Computed values

trigonal W<sub>2</sub>ZrO<sub>8</sub> in P-3m1, No. 164 was studied in r²SCAN+rVV10, where its formation enthalpy equals -2.65 eV per atom.
Within r²SCAN+rVV10, triclinic C<sub>12</sub>H<sub>14</sub>ClNO<sub>2</sub>S in P-1, No. 2 is found to have a ⟨V<sub>Bader</sub>⟩(C) of 9.4 Å^3, a ⟨V<sub>Bader</sub>⟩(H) of 6.6 Å^3, a ⟨V<sub>Bader</sub>⟩(O) of 15.1 Å^3, a ⟨V<sub>Bader</sub>⟩(N) of 14.7 Å^3, a ⟨V<sub>Bader</sub>⟩(S) of 23.3 Å^3 and a ⟨V<sub>Bader</sub>⟩(Cl) of 29.7 Å^3.